DFT results

We ran PET-MAD-S 1.6 (machine-learned potential) on U₄B₃C₅ (space group #25) (+2.4% strain applied along the [100] axis) and found that its E_strain is 4.553 meV per atom and its uniaxial tensile stress (negative in compression) is 5.240 GPa.
We ran SevenNet-l3i5 (machine-learned potential) on RhSn (space group #62) (ε_biax = +2.4% in the (100) plane) (remark: doubtful: it relaxed to a cell whose proportions differ from the given one's by over 8%) and found that its E_strain is 6.799 meV per atom and its half-trace of the in-plane stress tensor (compression negative) is 2.413 GPa.
We ran r²SCAN on MgZnSe₂ (space group #187) (+3% strain applied along the [0001] axis) and found that its E_strain is 2.620 meV per atom and its uniaxial tensile stress (negative in compression) is 1.253 GPa.
We ran MACE-MPA-0 (machine-learned potential) on MgZn₄SSe₄ (space group #160) (ε_biax = +1.5% in the (10-10) plane) and found that its E_strain is 3.275 meV per atom and its half-trace of the in-plane stress tensor (compression negative) is 1.457 GPa.
We ran PET-MAD-S 1.6 (machine-learned potential) on BaCrO₄ (space group #88) (uniaxial [100] strain of -1.5%, laterally clamped) and found that its E_strain is 1.129 meV per atom and its uniaxial tensile stress (negative in compression) is -1.562 GPa.
When Be₂Zn₃S₅ (space group #160) (uniaxial [0001] strain of +2.4%, laterally clamped) is calculated with PET-OMAD-S+D3(BJ) (machine-learned potential), the E_strain is 5.137 meV per atom and the uniaxial tensile stress (negative in compression) is 4.056 GPa.
When Ba₂Ir₃O₈ (space group #12) (+2.4% equibiaxial strain in (001), other strain components zero) is calculated with MACE-MPA-0 (machine-learned potential), the E_strain is 10.53 meV per atom and the half-trace of the in-plane stress tensor (compression negative) is 4.305 GPa.
When Ba₂TlSbO₆ (space group #225) (ε_biax = -3% in the (001) plane) is calculated with r²SCAN, the E_strain is 23.97 meV per atom and the half-trace of the in-plane stress tensor (compression negative) is -9.090 GPa.
When Mn₄N (space group #221) (+1.6% strain applied along the [111] axis) is calculated with HSE (remark: doubtful), the E_strain is 1.804 meV per atom and the uniaxial tensile stress (negative in compression) is 2.425 GPa.
When TaW₃C₂N₂ (space group #8) (+1.6% strain applied along the [001] axis) is calculated with PET-MAD-S 1.6 (machine-learned potential), the E_strain is 3.629 meV per atom and the uniaxial tensile stress (negative in compression) is 6.941 GPa.
When tetragonal PtS (+1.5% equibiaxial strain in (001), other strain components zero) is calculated with rSCAN, the E_strain is 6.645 meV per atom and the half-trace of the in-plane stress tensor (compression negative) is 3.835 GPa.
We ran SevenNet-0 (machine-learned potential) on BaMgIn₃ (space group #119) (-0.75% strain applied along the [100] axis) and found that its E_strain is 0.159 meV per atom and its uniaxial tensile stress (negative in compression) is -0.221 GPa.
When chalcopyrite ZnGeP₂ (space group #122) (-1.5% equibiaxial strain in (110), other strain components zero) is calculated with PET-OMat-S (machine-learned potential), the E_strain is 5.378 meV per atom and the half-trace of the in-plane stress tensor (compression negative) is -2.919 GPa.
We ran rigid-ion Morse (force field) on high-pressure clinoenstatite (MgSiO3) (space group C2/c) (+1.8% shear strain between [001] and [010]) and found that its E_strain is 0.781 meV per atom and its shear stress component is 1.253 GPa.
When Pb₂MgCdSn₂Se₆ (space group #5) (ε_biax = -1.5% in the (010) plane) is calculated with r²SCAN, the E_strain is 3.942 meV per atom and the half-trace of the in-plane stress tensor (compression negative) is -1.571 GPa.
We ran PET-OMat-S (machine-learned potential) on CeFeSi (space group #129) (ε_biax = +2.25% in the (001) plane) and found that its E_strain is 10.10 meV per atom and its half-trace of the in-plane stress tensor (compression negative) is 3.958 GPa.
When Co4Ni5Pt (space group Amm2) (+3.6% shear strain between [100] and [001]) is calculated with EAM (force field), the E_strain is 4.850 meV per atom and the shear stress component is 3.849 GPa.
We ran PET-MAD-S 1.6 (machine-learned potential) on Ir₇Hg (space group #225) (-1.5% equibiaxial strain in (111), other strain components zero) and found that its E_strain is 14.41 meV per atom and its half-trace of the in-plane stress tensor (compression negative) is -10.87 GPa.
We ran SevenNet-0+D3(BJ) (machine-learned potential) on orthorhombic SiS₂ (-4.5% equibiaxial strain in (010), other strain components zero) and found that its E_strain is 18.80 meV per atom and its half-trace of the in-plane stress tensor (compression negative) is -3.210 GPa.
We ran GFN1-xTB (tight binding) on Ti₈C₂N₃ (space group #12) (+1.5% equibiaxial strain in (001), other strain components zero) and found that its E_strain is 8.251 meV per atom and its half-trace of the in-plane stress tensor (compression negative) is 6.649 GPa.
When Ag₂CuIn₂ (space group #12) (ε_biax = +3% in the (010) plane) is calculated with PET-MAD-S 1.6 (machine-learned potential), the E_strain is 8.117 meV per atom and the half-trace of the in-plane stress tensor (compression negative) is 2.293 GPa.
When V₅Te₄ (space group #87) (sheared by +0.75% between the [001] and [110] axes) is calculated with PET-OMat-S (machine-learned potential), the E_strain is 0.144 meV per atom and the shear stress component is 0.307 GPa.
We ran MEAM (force field) on Mn₅Co (space group #189) (sheared by +4.5% between the [0001] and [11-20] axes) and found that its E_strain is 2.401 meV per atom and its shear stress component is 1.401 GPa.
When Ti4AlN3 (space group P63/mmc) (+3% biaxial strain in the (10-10) plane, other dimensions held) is calculated with LDA+U, the E_strain is 29.27 meV per atom and the half-trace of the in-plane stress tensor (compression negative) is 13.27 GPa.
We ran vdW-DF on MoWO₆ (space group #99) (ε_biax = -3% in the (001) plane) and found that its E_strain is 20.28 meV per atom and its half-trace of the in-plane stress tensor (compression negative) is -6.753 GPa.
When TaRu₂In (space group #225) (sheared by +6.75% between the [110] and [001] axes) is calculated with MACE-MPA-0 (machine-learned potential), the E_strain is 31.70 meV per atom and the shear stress component is 9.235 GPa.
We ran PET-OMat-S (machine-learned potential) on rock-salt TlCl (space group Fm-3m) (-1% biaxial strain in the (110) plane) and found that its E_strain is 0.588 meV per atom and its half-trace of the in-plane stress tensor (compression negative) is -0.282 GPa.
When Ga₇AlTeSe₇ (space group #156) (+0.5% strain applied along the [1-100] axis) is calculated with r2SCAN+D3(BJ), the E_strain is 0.142 meV per atom and the uniaxial tensile stress (negative in compression) is 0.432 GPa.
We ran SevenNet-0 (machine-learned potential) on PdNi₃GeSi₃ (space group #146) (uniaxial [11-20] strain of +2%, laterally clamped) and found that its E_strain is 2.741 meV per atom and its uniaxial tensile stress (negative in compression) is 3.376 GPa.
We ran r²SCAN on Cs₂ScI₅ (space group #123) (-0.75% strain applied along the [001] axis) and found that its E_strain is 0.304 meV per atom and its uniaxial tensile stress (negative in compression) is -0.237 GPa.
We ran GGA-PBEsol on Ta₂O₅ (space group #12) (-2.4% strain applied along the [100] axis) and found that its E_strain is 1.458 meV per atom and its uniaxial tensile stress (negative in compression) is -0.772 GPa.
When Ru (+1.5% strain applied along the [11-20] axis) is calculated with GFN1-xTB (tight binding), the E_strain is 3.678 meV per atom and the uniaxial tensile stress (negative in compression) is 5.012 GPa.